Task: estimate the DFT-r2SCAN result for polar orthorhombic (Pca21) ZrO2 with La on 6.25% of the cation sites and compensating vacancies on 1.56% of the O sites (clamped to the polar phase's (111) plane at -1% biaxial strain, in its own lowest orientation, one quasi-random Zr30La2O63 cell) (remark: not checked against measurements).
Answer: calculated band gap (counting any defect levels) 3.89 eV

Q: What does DFT (LDA) give for layered hexagonal GaN alloyed with Be and Zr (16.7% and 16.7% of the cation sublattice, respectively), flat layers imposed (stress-free, one quasi-random Ga32Be8Zr8N48 cell) (remark: the same calculation in HSE06 missed its lab check)?
A: The calculated band gap (counting any defect levels) is 1.09 eV.

Task: estimate the HSE06 on r2SCAN+rVV10 geometries result for (Sr, Ti)-codoped w-AlN with Sr on 12.5% and Ti on 12.5% of cation sites (stress-free, one quasi-random Al36Sr6Ti6N48 cell, lowest unconstrained path found for polarization reversal in 48 formula units).
Answer: calculated band gap (at the transition state) 2.75 eV

Task: estimate the DFT (LDA) result for Y-P co-doped m-HfO2 (P21/c), 3.12 cat% Y and 3.12 cat% P (stress-free, one quasi-random Hf30YPO64 cell) (remark: not checked against measurements).
Answer: calculated band gap (counting any defect levels) 3.97 eV

Q: What does HSE06 on r2SCAN+rVV10 geometries give for monolayer PtSSe on monolayer GaS, S-Pt-Se from the bottom, in AbbA CaB stacking (sites lettered from the bottom, anions in capitals, strained to a common lattice) (remark: not checked against measurements)?
A: The calculated band gap is 1.84 eV.

Task: estimate the HSE06 on r2SCAN+rVV10 geometries result for a bilayer of GaSe-type Ga2SeTe (Se-Ga-Ga-Te from the bottom) on SnSe2 in AbC AccA stacking (sites lettered from the bottom, anions in capitals, strained to a common lattice) (remark: not checked against measurements).
Answer: calculated band gap 0.62 eV

Task: estimate the HSE06 on r2SCAN+rVV10 geometries result for B3-type AlN with cation-site occupancies of 16.7% B and 16.7% Gd (stress-free, one quasi-random Al32B8Gd8N48 cell) (remark: this method missed its lab check; 4f levels left out).
Answer: calculated band gap (counting any defect levels) 2.91 eV

Q: What does DFT-PBEsol give for tetragonal P42/nmc ZrO2 with Ca substituting 6.25% of the cation sites and charge-compensating vacancies on 3.12% of the O sites (clamped to the polar phase's (001) plane at +2% biaxial strain, in its own lowest orientation, one quasi-random Zr30Ca2O62 cell) (remark: not checked against measurements; the tetragonal cell is distorted, and is tetragonal only on average)?
A: The calculated band gap (counting any defect levels) is 3.72 eV.